DFT results

Cs2TcF6 [P-3m1], +0.75% shear strain between [1-100] and [0001] / r2SCAN meta-GGA (remark: doubtful: the average over energy may be far from the value at the Fermi level itself, and can even change the other way) / DOS within ~0.2 eV of EF 1.828 states/eV per atom
Zr2IrNi3Si4 [No. 115], +1% biaxial strain in the (001) plane / r2SCAN meta-GGA / DOS within ~0.2 eV of EF 0.347 states/eV per atom
Ta2W3Al2 [No. 166] / DFT-LDA / DOS within ~0.2 eV of EF 0.654 states/eV per atom
Mg4AuCu2Ga [No. 166] / HSEsol / DOS within ~0.2 eV of EF 0.238 states/eV per atom